First-principles data

[DFT-PBE] ZrPtS2Se2 in P-3m1, on the lattice of TiPtS2Se2: N(E) within ~0.2 eV of E_F = 0.204 states/eV per atom